Formula; System; Method; Remark; IAO-derived net atomic charge q(O) in the ground state [e]
SiO2 on (1-100) 4H-SiC; "O atom (bonded to 2 Si at 1.64 to 1.75 Å with an angle of 106°; 3.0 Å from the defect's centre; 2.1 Å into the amorphous SiO2 from the interface) at interstitial H (charge -1; 1.2 Å into the amorphous SiO2 from the interface) in a stack"; HSE06; "one small model of the interface; its carriers may lie in a trap of the stack's own; atoms move off their sites; the H stays a proton, with its electrons on the stack's own atoms"; -0.91
amorphous HfO2 on an amorphous InGa3Zn2O8 substrate; "O atom (bonded to 1 Al at 1.94 Å, 1 Ga at 2.10 Å and 2 Hf at 2.27 to 2.28 Å; bonded to the added Al; 0.9 Å into the amorphous InGa3Zn2O8 from the interface) at Al on Ga's site with added H (charge +1; 1.4 Å into the amorphous InGa3Zn2O8 from the interface) in a stack"; HSE06; one small model of the interface; -0.83
amorphous ZrO2 on amorphous Al2O3; "O atom (bonded to 3 Al at 1.73 to 1.83 Å; 4.3 Å from the defect's centre; 3.1 Å into the amorphous Al2O3 from the interface) at an O vacancy (charge 0; 0.5 Å into the amorphous Al2O3 from the interface) in a stack"; HSE06; one small model of the interface; -0.92
amorphous Al2O3 on an amorphous SiO2 substrate; "O atom (bonded to 1 H at 0.96 Å and 2 Al at 1.80 to 1.88 Å; bonded to the added H; 3.0 Å into the amorphous Al2O3 from the interface) at an O vacancy with added 2 H (charge +4; 2.4 Å into the amorphous Al2O3 from the interface) in a stack"; HSE06; "one small model of the interface; includes a wider rearrangement of the stack; an unsure alignment; atoms move off their sites; the passivant doesn't stay bonded at the defect"; -0.76
amorphous Hf0.5Zr0.5O2 on an amorphous SiO2 substrate; "O atom (bonded to 2 Zr at 2.04 to 2.12 Å and 1 Hf at 2.21 Å; 3.5 Å from the defect's centre; 1.3 Å into the amorphous Hf0.5Zr0.5O2 from the interface) at an O vacancy (charge +2; 2.7 Å into the amorphous Hf0.5Zr0.5O2 from the interface) in a stack"; HSE06; "one small model of the interface; includes a wider rearrangement of the stack; atoms move off their sites"; -0.80
amorphous Al2O3 on an amorphous InGa3Zn2O8 substrate; "O atom (bonded to 1 Ga at 1.74 Å and 1 Zn at 1.81 Å with an angle of 123°; 4.0 Å from the defect's centre; 0.8 Å into the amorphous InGa3Zn2O8 from the interface) at N on O's site with added H (charge +6; 1.6 Å into the amorphous InGa3Zn2O8 from the interface) in a stack"; HSE06; "one small model of the interface; includes a wider rearrangement of the stack; an unsure alignment"; -1.00
HfO2-on-SiO2 dielectric stack on the (001) surface of silicon; "O atom (bonded to 3 Hf at 2.01 to 2.11 Å; 2.5 Å from the defect's centre; 4.5 Å into the amorphous HfO2 from the SiO2/HfO2 interface nearest the channel's upper face) at an O vacancy (charge 0; 3.5 Å into the amorphous HfO2 from the SiO2/HfO2 interface nearest the channel's upper face) in a stack"; HSE06; one small model of the interface; -0.76
Si4O5N2 on (001)-oriented Si; "added O atom (bonded to 2 Si at 1.63 Å with an angle of 148°; 0.6 Å into the Si from the interface) at a regular Si-Si bond with added O (charge 0; 0.9 Å into the Si from the interface) in a stack"; HSE06; one small model of the interface; -0.90
amorphous HfO2 on an amorphous In3GaZn2O8 substrate; "O atom (bonded to 3 In at 2.16 to 2.39 Å and 1 Hf at 2.19 Å; 4.6 Å from the defect's centre; 1.1 Å into the amorphous In3GaZn2O8 from the interface) at an O vacancy (charge 0; 0.5 Å into the amorphous In3GaZn2O8 from the interface) in a stack"; HSE06; one small model of the interface; -0.84
amorphous HfO2 on an amorphous InGaZn4O7 substrate; "O atom (bonded to 1 H at 0.97 Å and 2 Hf at 2.13 to 2.18 Å; bonded to the added H; 4.4 Å into the amorphous HfO2 from the interface) at an O vacancy with added H (charge +3; 5.1 Å into the amorphous HfO2 from the interface) in a stack"; HSE06; "one small model of the interface; includes a wider rearrangement of the stack; atoms move off their sites; the passivant doesn't stay bonded at the defect; the defect has rebonded away from its first site"; -0.76
HfO2 on Si(001); "O atom (bonded to 3 Hf at 2.04 to 2.11 Å; 2.5 Å from the defect's centre; 3.8 Å into the amorphous HfO2 from the interface) at an O vacancy (charge +1; spin moment 1 μB; 3.2 Å into the amorphous HfO2 from the interface) in a stack"; HSE06; one small model of the interface; -0.73
amorphous HfO2/monolayer WS2 stack; "O atom (bonded to 3 Hf at 2.07 to 2.23 Å; 0.0 Å from the defect's centre; 1.6 Å into the amorphous HfO2 from the interface) at an O dangling bond (backed by three Hf) (charge -1; 1.6 Å into the amorphous HfO2 from the interface) in a stack"; HSE06 on HSE06+D3(BJ) geometries; one small model of the interface; -0.82
amorphous HfO2 on an amorphous Al2O3 substrate; "O atom (bonded to 1 Al at 1.80 Å and 2 Hf at 2.08 to 2.24 Å; 2.4 Å from the defect's centre; 0.8 Å into the amorphous HfO2 from the interface) at interstitial H (charge -1; 0.2 Å into the amorphous HfO2 from the interface) in a stack"; HSE06; "one small model of the interface; includes a wider rearrangement of the stack"; -0.84
amorphous SiO2 with a monoclinic HfO2(001) overlayer; "O atom (bonded to 4 Hf at 1.95 to 2.36 Å; 3.0 Å from the defect's centre; 2.7 Å into the monoclinic HfO2 from the interface) at an O vacancy (charge +2; 3.5 Å into the monoclinic HfO2 from the interface) in a stack"; HSE06; "one small model of the interface; atoms move off their sites; the defect has rebonded away from its first site"; -0.73
Al2O3 on GaN(0001); "added O atom (bonded to 4 Ga at 1.98 to 2.11 Å; 1.5 Å into the GaN from the interface at the Ga face (0001) of GaN) at an N vacancy with added O (charge +1; 1.5 Å into the GaN from the interface at the Ga face (0001) of GaN) in a stack"; HSE06; "one small model of the interface; the glass has partly ordered"; -0.70
SiO2 on Si0.75Ge0.25(110) strained to Si; "O atom (bonded to 2 Si at 1.60 to 1.67 Å with an angle of 140°; 3.3 Å from the defect's centre; 0.4 Å into the amorphous SiO2 from the interface) at a Si dangling bond (backed by three Si, a centre of the Pb family) (charge -1; 0.6 Å into the Si0.75Ge0.25 from the interface) in a stack"; HSE06; one small model of the interface; -0.90